Calculated properties

## Ge4PbSi2Sn (Fmm2), -3% equibiaxial strain in (001)
DFT-PBEsol results
longest distance from Pb to its first shell of neighbours: 2.646 Å
strain normal to the (001) plane: 2.590 %

## Cs2Pb2Cl3IBr2 (Pmm2)
DFT-PBEsol results
longest distance from Pb to its first shell of neighbours: 3.079 Å

## PbSi2Ge3 (C222), -1.5% biaxial strain in the (010) plane
DFT-PBE results
longest distance from Pb to its first shell of neighbours: 2.680 Å
strain normal to the (010) plane: 1.181 %

## orthorhombic Cl2Pb, +1.5% equibiaxial strain in (001)
DFT-r2SCAN results
longest distance from Pb to its first shell of neighbours: 3.158 Å
strain normal to the (001) plane: -1.292 %

## Pb2HfTiO6 (lead hafnium titanium oxide) (Pmm2), -0.5% equibiaxial strain in (100)
DFT-PBEsol results
longest distance from Pb to its first shell of neighbours: 2.889 Å
strain normal to the (100) plane: 0.361 %

## ScPb2NbO6 (scandium lead niobium oxide) (Amm2), -2% equibiaxial strain in (100)
DFT-PBE results
longest distance from Pb to its first shell of neighbours: 2.485 Å
strain normal to the (100) plane: 1.400 %

## Cd4Pb4S7Se (Cm), uniaxial [001] strain of -1.2%
DFT-PBEsol results
longest distance from Pb to its first shell of neighbours: 3.154 Å
mean transverse strain: 0.274 %

## Pb2TiRuO6 (lead titanium ruthenium oxide) (Pmm2), -0.8% equibiaxial strain in (001)
DFT-PBE results
longest distance from Pb to its first shell of neighbours: 3.061 Å
strain normal to the (001) plane: 0.863 %

## O6Pb2SSe (Pm), +1% equibiaxial strain in (010)
DFT-PBEsol results
longest distance from Pb to its first shell of neighbours: 2.999 Å
strain normal to the (010) plane: -0.642 %

## PbSSeSn (Pm), -1% equibiaxial strain in (001)
rev-vdW-DF2 results
longest distance from Pb to its first shell of neighbours: 3.634 Å
strain normal to the (001) plane: 0.385 %

## Pb6S5Se (C2/m), -1.5% equibiaxial strain in (001)
DFT-r2SCAN results
longest distance from Pb to its first shell of neighbours: 3.041 Å
strain normal to the (001) plane: 1.322 %

## Pb2ZrTiO6 (lead zirconium titanium oxide) (Pmm2), -1% equibiaxial strain in (010)
DFT-PBE results
longest distance from Pb to its first shell of neighbours: 2.921 Å
strain normal to the (010) plane: 0.698 %

## Sn2Pb3Si3 (tin lead silicide) (Pm), at 3 GPa
DFT-PBE results
longest distance from Pb to its first shell of neighbours: 3.092 Å
change in volume: -6.636 %

## Y2CoZn4Pb4 (Pmm2), +2% biaxial strain in the (010) plane
DFT-PBE results
longest distance from Pb to its first shell of neighbours: 3.590 Å
strain normal to the (010) plane: -1.839 %

## Pb3Zr2TiO9 (Amm2), -4.5% biaxial strain in the (100) plane
DFT-r2SCAN results
longest distance from Pb to its first shell of neighbours: 2.709 Å
strain normal to the (100) plane: 3.704 %

## BaPbSn2O6 (Amm2), -0.8% biaxial strain in the (001) plane
DFT-PBE results
longest distance from Pb to its first shell of neighbours: 2.444 Å
strain normal to the (001) plane: 0.517 %

## O8PbSi2Zr (Pmmm), at 10 GPa
DFT-PBE results
longest distance from Pb to its first shell of neighbours: 2.115 Å
change in volume: -4.814 %

## PbPd2O3 (lead palladium oxide) (Cmmm)
DFT-r2SCAN results
longest distance from Pb to its first shell of neighbours: 2.777 Å

## intermetallic AuPb4 (Ccce)
DFT-PBEsol results
longest distance from Pb to its first shell of neighbours: 2.999 Å

## orthorhombic BaO3Pb, uniaxial [100] strain of -0.5%
DFT-r2SCAN results
longest distance from Pb to its first shell of neighbours: 2.178 Å
mean transverse strain: 0.128 %

## Pb5Zr3Ti2O15 (lead zirconium titanium oxide) (Cm), uniaxial [100] strain of +1%
DFT-PBEsol results
longest distance from Pb to its first shell of neighbours: 2.931 Å
mean transverse strain: -0.434 %

## PbGe9 (Imm2)
DFT-PBE results
longest distance from Pb to its first shell of neighbours: 2.737 Å

## LiLaPbP2 (Pmmm), -1.5% biaxial strain in the (001) plane
DFT-PBE results
longest distance from Pb to its first shell of neighbours: 2.962 Å
strain normal to the (001) plane: 0.800 %

## intermetallic PbBi (C2/m), uniaxial [100] strain of -0.5%
DFT-PBE results
longest distance from Pb to its first shell of neighbours: 3.408 Å
mean transverse strain: 0.224 %